Calculated properties

crystal, symmetry, theory, direct optical absorption onset E_onset at 1 μm⁻¹ [eV], calculated E_onset − E_g [eV], direct optical absorption onset E_onset at 10 μm⁻¹ [eV], optical absorption coefficient for vertical transitions at a wavelength of 589 nm [per μm], limiting efficiency of a 0.5-micrometre-thick solar cell based on the direct absorption spectrum [%]
Ca2PbCdCl8, "P2/m, #10", r²SCAN shifted to the HSE06 gap + spin-orbit coupling, 4.53, 0.14, 4.56, 0.00, 0.0
Mg5Te4S, "I-4m2, #119", r²SCAN+rVV10 shifted to the HSE06 gap, 3.14, 0.08, 4.25, 0.00, 3.1
Ba2S3, "Cm, #8", r²SCAN+rVV10 shifted to the HSE06 gap, 3.09, 0.18, 3.35, 0.00, 3.7
Ag2SeF6, P42/mnm, r²SCAN shifted to the HSE06 gap, 4.53, 0.35, 4.56, 0.00, 0.0